First-principles data

- Mo<sub>4</sub>Ta<sub>5</sub>Hf(110) (No. 123), d<sub>slab</sub> = 9.1 Å: GGA-PBEsol DOS near E<sub>F</sub> (about ±0.2 eV) 0.836 states/eV per atom
- Pt<sub>3</sub>Rh<sub>2</sub>(110) (No. 139), d<sub>slab</sub> = 5.8 Å: r2SCAN+SOC DOS near E<sub>F</sub> (about ±0.2 eV) 1.601 states/eV per atom
- CoSc<sub>2</sub>Mg<sub>2</sub> (No. 139): r²SCAN DOS near E<sub>F</sub> (about ±0.2 eV) 0.328 states/eV per atom, DOS spin polarization near E<sub>F</sub> 35.96 %, highest spin moment of any atom 1.472 μ_B
- Mg<sub>2</sub>Ca<sub>6</sub>N (No. 225): OFR2 DOS near E<sub>F</sub> (about ±0.2 eV) 0.836 states/eV per atom
- InZrSc, film, in (100) orientation,, roughly 8 Å in thickness, outermost In sites occupied by Tl: HISS+SOC DOS near E<sub>F</sub> (about ±0.2 eV) 0.621 states/eV per atom
- PtZr<sub>2</sub>Ge (No. 11): HISS+SOC DOS near E<sub>F</sub> (about ±0.2 eV) 0.485 states/eV per atom
- MgIrGe (P-62m), (10-10) surface, 11.4 Å film: r²SCAN DOS near E<sub>F</sub> (about ±0.2 eV) 0.462 states/eV per atom
- InAu<sub>2</sub>Pd(100) (No. 119), d<sub>slab</sub> = 6.2 Å: HSE (remark: doubtful) DOS near E<sub>F</sub> (about ±0.2 eV) 0.342 states/eV per atom
- Ir<sub>2</sub>Lu<sub>5</sub>(110) (No. 15), d<sub>slab</sub> = 11.6 Å: r²SCAN DOS near E<sub>F</sub> (about ±0.2 eV) 0.757 states/eV per atom
- Al<sub>6</sub>CoRh<sub>2</sub>Ru<sub>3</sub>(001) (No. 71), d<sub>slab</sub> = 12.5 Å: HSE DOS near E<sub>F</sub> (about ±0.2 eV) 0.260 states/eV per atom
- Pt<sub>2</sub>MgCa<sub>2</sub>, film, in (100) orientation,, roughly 9 Å in thickness, outermost Ca sites occupied by Cd: HSE (remark: doubtful) DOS near E<sub>F</sub> (about ±0.2 eV) 0.290 states/eV per atom
- Ti4CSb2, (001) film, about 14 Å thick (on the ordered crystal's own axes), with Sc for the outermost Ti: HSE DOS near E<sub>F</sub> (about ±0.2 eV) 0.488 states/eV per atom
- AlPtHf(10-10) (No. 189), d<sub>slab</sub> = 6.1 Å: DFT-LDA DOS near E<sub>F</sub> (about ±0.2 eV) 0.993 states/eV per atom
- Pd2Au2Al (I4/mmm), (101) surface, 8.6 Å film: optB88-vdW DOS near E<sub>F</sub> (about ±0.2 eV) 0.354 states/eV per atom
- Hf<sub>2</sub>Y<sub>2</sub>N<sub>3</sub>(010) (No. 12), d<sub>slab</sub> = 6.7 Å: HSE DOS near E<sub>F</sub> (about ±0.2 eV) 0.332 states/eV per atom
- Pd4Cu3Ga2 (P-3m1), (10-10) surface, 10.9 Å film: r²SCAN DOS near E<sub>F</sub> (about ±0.2 eV) 0.306 states/eV per atom
- Ni<sub>5</sub>Ge, film, in (100) orientation,, roughly 11 Å in thickness, outermost Ni sites occupied by Pt: HSE DOS near E<sub>F</sub> (about ±0.2 eV) 0.279 states/eV per atom, DOS spin polarization near E<sub>F</sub> -12.69 %, highest spin moment of any atom 1.067 μ_B
- Cu<sub>2</sub>Sb<sub>2</sub>Se<sub>5</sub> (No. 12): HSE06+D3(BJ) DOS near E<sub>F</sub> (about ±0.2 eV) 0.444 states/eV per atom
- Zn<sub>2</sub>AuMg<sub>3</sub>(110) (No. 123), d<sub>slab</sub> = 9.3 Å: r²SCAN (remark: doubtful) DOS near E<sub>F</sub> (about ±0.2 eV) 0.342 states/eV per atom
- Sc4Zr5 (I4/mmm), (101) surface, 8.1 Å film: MGGAC DOS near E<sub>F</sub> (about ±0.2 eV) 1.109 states/eV per atom
- Al<sub>3</sub>FeSc<sub>4</sub> (No. 123): r²SCAN DOS near E<sub>F</sub> (about ±0.2 eV) 0.305 states/eV per atom
- Cr<sub>3</sub>NAs (No. 140): HSE DOS near E<sub>F</sub> (about ±0.2 eV) 0.374 states/eV per atom, DOS spin polarization near E<sub>F</sub> 59.75 %, highest spin moment of any atom 2.985 μ_B
- Ru<sub>5</sub>Ta<sub>2</sub>As(100) (No. 55), d<sub>slab</sub> = 5.4 Å: GGA-PBEsol DOS near E<sub>F</sub> (about ±0.2 eV) 0.984 states/eV per atom
- ScTe<sub>3</sub> (No. 63): N12-SX DOS near E<sub>F</sub> (about ±0.2 eV) 0.167 states/eV per atom